Computed values

## monoclinic ZrO2 (space group P21/c), Ir on Zr's site, charge -2, spin 1/2, about C1 symmetry, nucleus: Zr with 7 O at 2.03 to 2.29 Å, 3.81 Å from the atom with the most spin
r2SCAN on HSE06 geometries results
remark: hardly checked against measurements for such a metal; this charge is never the stable one; the isotropic part lacks core polarization; in a test radical the isotropic part was over 25% off the all-electron value
b(⁹¹Zr) (axial hf coupling, A∥ = a + 2b): -0.49 MHz